Computed values

vanadium monoselenide (No. 62)
functional: r²SCAN
theoretical density: 6.771 g cm⁻³
average nearest-neighbour interatomic distance: 2.443 Å
lattice parameter along the a axis: 6.355 Å
b-axis lattice constant: 3.366 Å
unit cell dimension c: 5.957 Å
mean distance d_avg of the 8 nearest atoms from the V site: 2.594 Å